First-principles data

At the GGA-PBEsol level, K4ThO4 (C2/m) shows a V/N of 20.6 Å3/atom. According to r²SCAN, KAuGa2Te4 (I-4) has a ρ_calc of 5.554 g/cm3, a mean nearest-neighbour (NN) spacing of 2.737 angstrom, a cell parameter a of 7.166 angstrom, a c lattice constant of 10.32 angstrom, an average distance between Au and its 4 nearest neighbours of 2.865 angstrom and an average distance between K and its 4 nearest neighbours of 3.298 angstrom.